Si8 Ti1 W2 Zr1 (C222, orthorhombic), neutral Si monovacancy (next to 9 Si, 1 Ti, 2 W and 2 Zr), 24-atom cell by DFT (PBEsol) → DOS near E<sub>F</sub> (about ±0.4 eV) 0.326 states/eV per atom
Al4 La3 Lu1 O12 (Im-3m, cubic) by r²SCAN+rVV10 (remark: doubtful: it includes the strain energy of another functional's geometry) → E<sub>form</sub> -3.70 eV/atom